Calculated properties

compound	theory	remark	result
eulytite-type Bi4Ge3O12(110) covered by trigonal Sc2C(10-10)	r²SCAN+rVV10	this method failed a lab check: work of separation	work of separation 4.25 J/m²
fcc Pt(111)/orthorhombic MgB7(011) interface	r²SCAN+rVV10 with HSE06 band edges	this method failed a lab check: a barrier's change between two metals on one substrate	electron barrier 1.32 eV; hole barrier 0.830 eV